{"formula": "Co-Cu compound Co5Cu", "sg": "P-62m", "xc": "DFT (PBEsol)", "a-axis lattice constant [Å]": 4.262, "c [Å]": 4.002}
{"formula": "NbMoSSe3", "sg": "P3m1", "xc": "r2SCAN+D3(BJ)", "remark": "doubtful", "DOS near EF (about ±0.4 eV) [states/eV per atom]": 0.360}
{"formula": "1T-HfS2", "case": "2D sheet, layer count 1", "xc": "rVV10", "ionization potential [eV]": 6.54}
{"formula": "strontium manganese oxide Sr2MnO4", "case": "(001) slab, thickness ~12 Å, Pb replacing the outermost Sr atoms", "xc": "DFT (PBE)", "workfunction [eV]": 4.10}
{"formula": "Zr3HfCN3", "sg": "R3m", "case": "neutral nitrogen self-interstitial, 32-atom supercell, elemental reference states", "xc": "MACE-MPA-0 (machine-learned potential)", "energy of formation [eV]": 2.20}
{"formula": "barium hafnium titanium oxide Ba3HfTi2O9", "sg": "Cmm2", "case": "neutral missing oxygen atom (next to 1 Hf and 1 Ti), 30-atom supercell, elemental reference states", "xc": "SevenNet-l3i5 (machine-learned potential)", "energy of formation [eV]": 5.78}
{"formula": "α-GeTe(11-20) surface", "sg": "R3m", "case": "12.5 Å thick film", "xc": "HSE06@PBE", "ionization potential [eV]": 4.82}
{"formula": "NbW2S4Se2", "sg": "Cm", "case": "Al substituting for W (next to 3 S and 3 Se), 25% Al", "xc": "r2SCAN+D3(BJ)", "DOS near EF (about ±0.4 eV) [states/eV per atom]": 0.325}
{"formula": "CuPt-ordered GaInAs2(11-20) surface", "case": "6.2 Å thick film", "xc": "DFT (PBE)", "ionization potential [eV]": 4.85}
{"formula": "Ba2TiMnSb4", "sg": "I-4m2", "case": "(100) surface, 4.4 Å film", "xc": "PET-OMat-S (machine-learned potential)", "E_surf [J m⁻²]": 0.53}
{"formula": "indium aluminum antimonide InAl4Sb5", "sg": "Cm", "case": "neutral missing aluminum atom (site 1 of 4), simulation box of 30 atoms", "xc": "DFT (PBE)", "largest on-site spin moment [μ_B]": 0.091}
{"formula": "Ga3PAs2(10-10) surface", "sg": "P63mc", "case": "6.8 Å thick film", "xc": "DFT (PBEsol)", "mean distance to the closest neighbouring atom [Å]": 2.365, "height difference between the highest and lowest nuclei in the film [Å]": 5.172, "shortest nearest-neighbor distance [Å]": 2.262}
{"formula": "NbTiGe2Si2(110) surface", "sg": "F222", "case": "8.5 Å thick film", "xc": "rev-vdW-DF2", "DOS near EF (about ±0.2 eV) [states/eV per atom]": 0.592}
{"formula": "HfSTe", "sg": "P3m1", "case": "neutral missing sulfur atom, 27-atom supercell, elemental reference states", "xc": "PBE+D3(BJ)", "energy of formation [eV]": 4.51}
{"formula": "wurtzite ZnO", "sg": "P63mc", "case": "neutral oxygen self-interstitial, simulation box of 36 atoms", "experiment": "undoped ZnO (wurtzite, P63mc): band gap 3.37 eV", "xc": "HSE06@PBE", "calculated largest energy gap near the Fermi level [eV]": 2.268, "calculated energy separation between the highest filled and lowest empty states [eV]": 2.268}
{"formula": "B2NP(11-20) surface", "sg": "R3m", "case": "7.2 Å thick film", "xc": "DFT (PBEsol)", "ionization potential [eV]": 5.02}